Within HSE06 + SOC, holes in Li2Si (R-3m) is found to have a Seebeck coefficient at 900 K (doping 1e+18 per cm³) of -7 μV/K, a Seebeck coefficient at 900 K (doping 1e+19 per cm³) of -7 μV/K, a Seebeck coefficient at 900 K (doping 1e+20 per cm³) of -7 μV/K and a Seebeck coefficient at 900 K (doping 1e+21 per cm³) of -9 μV/K.